MoTiSb (I4/mmm) / r²SCAN / elastic shear modulus 50 GPa / E-modulus 129 GPa
SnKAs (P-3m1) / r²SCAN+rVV10 / elastic shear modulus 19 GPa / E-modulus 47 GPa
orthorhombic potassium thiocyanate / r²SCAN+rVV10 / elastic shear modulus 12 GPa / E-modulus 31 GPa
Al2MnCoO6 (R3) / r²SCAN+U / elastic shear modulus 126 GPa / E-modulus 321 GPa
La4KTe5 (R-3m) / r²SCAN+rVV10 / elastic shear modulus 21 GPa / E-modulus 54 GPa
In2CaAs2 (P6_3/mmc) / r²SCAN / elastic shear modulus 34 GPa / E-modulus 85 GPa
SnNi2Hf2 (P4_2/mnm) / GGA-PBEsol / elastic shear modulus 75 GPa / E-modulus 195 GPa
AlPd4Ni (Cmmm) / r²SCAN / elastic shear modulus 60 GPa / E-modulus 163 GPa